At the transition-state theory on HSE06-D3(BJ)//r2SCAN+rVV10 with a ωB97M-V cluster correction level, the etch step (*Ge)(*GeH)(*Si)Si(OH) + HF(g) → (*Ge)(*GeH)SiF(OH) + *SiH (HF breaking the Si-Si back bond) on Si0.5Ge0.5(100) with each Si–Ge dimer capped by OH at Si and H at Ge, alternating sides along the row (Si site, nearest neighbors before the step: O 1.66 Å, Si 2.36 Å, Ge 2.40 Å, Ge 2.47 Å, bond broken: 2.36 Å, cell area: 1.22 nm²) (remark: r2SCAN+rVV10 missed its lab check on barriers; one random arrangement of the alloy) shows a log10 of the reaction rate per free site in s⁻¹ from the gas phase at 1 Torr and 250 °C of -9.1, a log10 of the reaction rate per free site in s⁻¹ from the gas phase at 1 Torr and 600 °C of -4.3, a log10(k/s⁻¹) for barrier crossing from the adsorbed state at 25 °C of -18.2, a log10(k/s⁻¹) for barrier crossing from the adsorbed state at 250 °C of -4.9 and a log10(k/s⁻¹) for barrier crossing from the adsorbed state at 600 °C of 2.2.
At the HSE06 hybrid DFT level, vacant O site near the boundary between non-crystalline Al2O3 and non-crystalline In3GaZn2O8 (with the Fermi level at the a-In3GaZn2O8 VBM and O2 molecules as reference state, 6.8 Å into a-In3GaZn2O8 from interface 1, bonds to 1 gallium, 1 indium and 2 zinc) (remark: one site in one model; includes a wider rearrangement of the stack; not converged with the cell's size; not checked against measurements) shows a defect formation energy in charge state +1 of 0.97 eV and a defect formation energy in charge state 0 of 3.05 eV.
According to r2SCAN+rVV10//rev-vdW-DF2, SiCl2I2_ads → SiClI2_ads + Cl_ads on silicon-terminated Mo3Si(110) (remark: the same calculation in rev-vdW-DF2 missed its lab check; the barrier may be too low, as DFT didn't follow the whole path) has a barrier height from the adsorbed reactant to the transition state of 0.47 eV and a TS energy vs. gas-phase reactant of -1.58 eV.
According to rev-vdW-DF2, CO adsorbed on the clean RuAl(110) surface (intact molecule, surface coverage 1.00 nm^-2) has a shortest C-Ru bond length between adsorbate and surface of 1.88 angstrom.
According to HISS + one-dimensional multiphonon theory with HSE06 coupling, a Si vacancy next to a F-for-C substitution in 4H-silicon carbide (hk configuration, C(h) and Si(k) sites, total magnetic moment 1 μ_B for q = 0 and 0 μ_B for q = -1) (remark: such values missed their lab check badly, and real capture can be far faster) has a direct multiphonon-emission cross section for conduction-band electron capture at 300 K, q = 0 of 2.8e-19 cm².
According to harmonic transition-state theory on optB88-vdW//rev-vdW-DF2, the reaction SiH2SiH2* → 2 SiH2* on Si-terminated C54-TiSi2(111) (remark: the same calculation in rev-vdW-DF2 missed its lab check on barriers; the saddle has no imaginary mode on a rigid slab) has a log10 of the rate constant of the forward reaction in s⁻¹ at 200 °C of 7.2, a log10 of the rate constant of the forward reaction in s⁻¹ at 300 °C of 8.1, a log10 of the rate constant of the forward reaction in s⁻¹ at 400 °C of 8.7 and a log10(k_rev/s⁻¹) at 300 °C, per site at unit coverages of 7.0.
According to rev-vdW-DF2, the band of the C-C stretch of CH3 bonded to C (mixed with the rock of CH3 bonded to C; the lower in wavenumber of 2 such; one mode per cell) at the reacting site after the step Hf(NEtMe)4 → Hf(NEtMe)3* + NEtMe* on bare β-Si3N4(0001) (1.5 nm² cell) (remark: not checked against measurements; the product may have lower forms) has an out-of-plane IR intensity per cell of 9.2 km/mol.
According to r2SCAN+rVV10, a free-standing HfO2 slab (parent phase: polar orthorhombic Pca21, orientation: (010), cation layers: 6) (polar axis along c, 4 H2O adsorbed on each surface per 26 Å² cell) (remark: not checked against measurements; some molecules are loosely bound and turn easily; sensitive to the arrangement of H) has an absolute electrostatic potential energy difference between the vacuum regions on either side of the slab of 0.00 eV and a ΔIP vs. bare film (bulk VBM reference, mean of both surfaces) of 0.00 eV.
According to r2SCAN meta-GGA, an In atom (with a share of the trapped electrons; neighbours O at 2.19, 2.21, 2.31 and 2.31 Å; nearest metal In at 2.83 Å; 3.45 Å from the defect) at interstitial H (charge -1; as a hydroxyl; nearest metals Ga at 2.5 Å, In at 2.7 Å, Zn at 3.0 Å, In at 3.4 Å and In at 3.5 Å) in a-InGaZnO4 (cooling rate 270 K/ps) (remark: not checked against measurements; a learned potential made the glass; it may ionize in a larger cell; metals trap two of the electrons, and in HSE06 such forms are almost never as stable as charge +1; without the cell's charged background, about 0.2 eV higher per unit of positive charge; with the core hole its sign may differ) has an In 1s binding energy shift in the initial-state approximation, relative to the In mean in the pristine film of -0.06 eV and an initial-state In 1s core-level binding energy shift relative to the same atom in the defect-free structure of -0.38 eV.
According to HSE06 on r2SCAN+rVV10 geometries, wurtzite-structure GaN containing 8.33 at.% calcium and 8.33 at.% silicon relative to total cations (relaxed lattice parameters and positions (zero stress), one Ga40Ca4Si4N48 SQS, no configurational averaging) (remark: this method missed its lab check) has a calculated band gap Eg (counting any defect levels) of 2.94 eV.
At the r2SCAN meta-GGA level, the (0001) facet of alumina (Al2O3) (R-3c, #167) (prototype: corundum, slab: 17.3 Å, surface cell: 1×1 (atoms relaxed), layer spacing at cut: 0.48 Å, termination: Al (both faces)) (remark: may be a surface state) shows an ionization potential (IP) of the highest occupied state of 6.64 eV.
According to PBEsol + Boltzmann transport, D019 Al3Y(0001) under a thin melt-quenched Al2O3 layer (layer atom density 51 per nm², sample mean (N = 2), simulation cell area 137 Å²) (remark: the same calculation in r2SCAN missed its lab check on pure metals; a learned potential made the layer) has a 1 - p (0 for a specular surface) of 0.816 and a (ρ_film − ρ0)·t/2 for a thick film with two identical surfaces of 49.75 μΩ cm nm.